{"compound": "amorphous InGaZnO4 of low density (5.53 g/cm³)", "system": "Zn atom (bonded to 4 O; 3.56 Å from the defect) at an O vacancy holding two H (charge +2; as one H on metal and a hydroxyl; the missing O was bonded to 1 In, 1 Ga and 1 Zn; nearest metals Zn at 1.9 Å, In at 2.1 Å, Ga at 2.7 Å, Zn at 3.4 Å and Zn at 3.4 Å)", "method": "DFT (r2SCAN)", "remark": "such values missed their lab check; a learned potential made the glass", "quadrupole coupling C_Q of ⁶⁷Zn [MHz]": 28.5, "field-gradient asymmetry η": 0.46}